{"compound": "Cs₂KInBr₂Cl₂", "space_group": "P2/m, #10", "method": "HSE", "calculated E_gap [eV]": 4.0}